DFT results

1. SnGeSi<sub>6</sub> (P3m1), neutral vacant Si site (site 5 of 6), 32-site supercell, all Δμ = 0 relative to the elemental phases: PBEsol ΔE<sub>f</sub> 1.6 eV
2. SrMg<sub>4</sub>La (F-43m), neutral interstitial O, 24-site supercell, all Δμ = 0 relative to the elemental phases: HSE06 (remark: doubtful: it includes the strain energy of another functional's geometry) ΔE<sub>f</sub> -4.6 eV
3. TaMo2CN2 (P-6m2), neutral Ta vacancy, 24-atom cell, from the pure elements: r²SCAN+SOC (remark: doubtful: it includes the strain energy of another functional's geometry) ΔE<sub>f</sub> 2.7 eV
4. CdHg<sub>5</sub>STe<sub>5</sub> (Cm), neutral Cd interstitial, 36-site supercell, all Δμ = 0 relative to the elemental phases: r²SCAN+D3(BJ)-ATM (remark: doubtful: it includes the strain energy of another functional's geometry) ΔE<sub>f</sub> 0.6 eV
5. HfCoSi (Pnma), neutral Si interstitial, 24-site supercell, all Δμ = 0 relative to the elemental phases: LDA (remark: doubtful: it includes the strain energy of another functional's geometry) ΔE<sub>f</sub> 2.1 eV
6. ScIrRh<sub>6</sub> (Fm-3m), neutral Ir antisite on the Rh site, 32-site supercell, all Δμ = 0 relative to the elemental phases: OFR2 (remark: doubtful: it includes the strain energy of another functional's geometry) ΔE<sub>f</sub> -0.1 eV
7. Li<sub>2</sub>TlMnBr<sub>6</sub> (P-1), neutral vacant Br site (site 3 of 3), 30-site supercell, all Δμ = 0 relative to the elemental phases: r²SCAN ΔE<sub>f</sub> 0.8 eV
8. MgWPt2 (P4/mmm), neutral Pt-on-Mg antisite, 32-atom cell, from the pure elements: rVV10 (remark: doubtful: it includes the strain energy of another functional's geometry) ΔE<sub>f</sub> 0.1 eV
9. Ta2RuAl3 (P63/mmc), neutral Ru vacancy, 36-atom cell, from the pure elements: r²SCAN+D3(BJ)-ATM ΔE<sub>f</sub> 2.8 eV
10. TiSnPt2Se8 (C2/m), neutral Pt-on-Se antisite (site 3 of 4), 24-atom cell, from the pure elements: rev-vdW-DF2 (remark: doubtful: it includes the strain energy of another functional's geometry) ΔE<sub>f</sub> 1.1 eV
11. Sr3Au4Cu2 (C2/m), neutral O interstitial, 27-atom cell, from the pure elements: r²SCAN+rVV10 ΔE<sub>f</sub> -3.1 eV
12. Ba<sub>3</sub>Ru<sub>4</sub>Ga<sub>4</sub> (I-42m), neutral Ga interstitial, 33-site supercell, all Δμ = 0 relative to the elemental phases: r²SCAN+D3(BJ)-ATM (remark: doubtful: it includes the strain energy of another functional's geometry) ΔE<sub>f</sub> 1.2 eV
13. Au3InSbBi (P21/m), neutral Sb vacancy, 24-atom cell, from the pure elements: rev-vdW-DF2 (remark: doubtful: it includes the strain energy of another functional's geometry) ΔE<sub>f</sub> 0.3 eV
14. In3GaAl4Sb8 (Pm), neutral Sb vacancy (site 3 of 8), 32-atom cell, from the pure elements: r²SCAN ΔE<sub>f</sub> 2.4 eV
15. Pb<sub>2</sub>Sn<sub>4</sub>S<sub>3</sub>Se<sub>3</sub> (P3m1), neutral S antisite on the Sn site (site 4 of 4), 36-site supercell, all Δμ = 0 relative to the elemental phases: SevenNet-0 (machine-learned potential) ΔE<sub>f</sub> 1.0 eV
16. TaNb<sub>7</sub> (I4/mmm), neutral vacant Ta site, 32-atom cell, Ta-rich growth conditions: GAM (remark: doubtful: it includes the strain energy of another functional's geometry) ΔE<sub>f</sub> 4.5 eV
17. MgZrGa<sub>6</sub> (P4/mmm), neutral Ga antisite on the Mg site, 32-site supercell, all Δμ = 0 relative to the elemental phases: PBEsol ΔE<sub>f</sub> 0.6 eV
18. NbW<sub>3</sub>Se<sub>4</sub>Te<sub>4</sub> (P3m1), neutral vacant Te site (site 3 of 4), 36-site supercell, all Δμ = 0 relative to the elemental phases: r²SCAN+rVV10 ΔE<sub>f</sub> 1.8 eV
19. TcSi (P213), neutral Si-on-Tc antisite, 32-atom cell, Tc-rich: HSE06 (remark: doubtful: it includes the strain energy of another functional's geometry) ΔE<sub>f</sub> 2.9 eV
20. LaPtSbO6 (P312), neutral Sb interstitial, 54-atom cell, from the pure elements: r²SCAN+D3(BJ) ΔE<sub>f</sub> 2.5 eV
21. ScFe<sub>5</sub>Ga<sub>7</sub> (Cm), neutral vacant Fe site (next to 4 Fe and 6 Ga), 26-site supercell, all Δμ = 0 relative to the elemental phases: r²SCAN+rVV10 (remark: doubtful: it includes the strain energy of another functional's geometry) ΔE<sub>f</sub> 1.8 eV
22. In<sub>3</sub>Ga<sub>5</sub>P<sub>5</sub>As<sub>3</sub> (Pmm2), neutral vacant As site (next to 4 In), 32-site supercell, all Δμ = 0 relative to the elemental phases: r²SCAN (remark: doubtful) ΔE<sub>f</sub> 2.4 eV
23. LuGe<sub>2</sub>TaO<sub>8</sub> (I-4), neutral vacant Ge site (site 2 of 2), 24-site supercell, all Δμ = 0 relative to the elemental phases: LDA (remark: doubtful: it includes the strain energy of another functional's geometry) ΔE<sub>f</sub> 11.6 eV
24. CaCu<sub>2</sub>AlS<sub>4</sub> (I-42m), neutral vacant Al site, 32-site supercell, all Δμ = 0 relative to the elemental phases: HSE06 (remark: doubtful: it includes the strain energy of another functional's geometry) ΔE<sub>f</sub> 6.2 eV
25. CaPtPb2O6 (Cmmm), neutral H interstitial, 30-atom cell, from the pure elements: HSE06 (remark: doubtful: it includes the strain energy of another functional's geometry) ΔE<sub>f</sub> -0.4 eV
26. ScAg<sub>2</sub>Sb (P4/mmm), neutral Ag antisite on the Sc site, 32-site supercell, all Δμ = 0 relative to the elemental phases: r²SCAN-L (remark: doubtful: it includes the strain energy of another functional's geometry) ΔE<sub>f</sub> 2.5 eV
27. RaGa<sub>2</sub>SiSe<sub>6</sub> (P1), neutral vacant Se site (site 5 of 6), 30-site supercell, all Δμ = 0 relative to the elemental phases: OFR2 (remark: doubtful: it includes the strain energy of another functional's geometry) ΔE<sub>f</sub> 2.1 eV
28. Ga6AlN7 (Cm), neutral Ga vacancy (site 1 of 6), 28-atom cell, from the pure elements: r²SCAN ΔE<sub>f</sub> 7.4 eV
29. Cs<sub>2</sub>KRhF<sub>6</sub> (Fm-3m), neutral Cs antisite on the K site, 40-site supercell, all Δμ = 0 relative to the elemental phases: HSE06 (remark: doubtful: it includes the strain energy of another functional's geometry) ΔE<sub>f</sub> 1.1 eV
30. Ti<sub>3</sub>MoNi<sub>4</sub>Si<sub>4</sub> (Pm), neutral Ti antisite on the Ni site (site 1 of 4), 24-site supercell, all Δμ = 0 relative to the elemental phases: BLYP (remark: doubtful: it includes the strain energy of another functional's geometry) ΔE<sub>f</sub> 1.9 eV
31. Rb<sub>2</sub>CdCl<sub>2</sub>Br<sub>2</sub> (I4/mmm), neutral vacant Br site, 35-site supercell, all Δμ = 0 relative to the elemental phases: HSE06 (remark: doubtful: it includes the strain energy of another functional's geometry) ΔE<sub>f</sub> 3.2 eV
32. TiGeO<sub>4</sub> (Pmc2<sub>1</sub>), neutral vacant O site (next to 2 Ge and 1 Ti), 24-site supercell, all Δμ = 0 relative to the elemental phases: MACE-MPA-0 (machine-learned potential) (remark: doubtful: it relaxed to a cell whose proportions differ from the given one's by over 8%) ΔE<sub>f</sub> 3.4 eV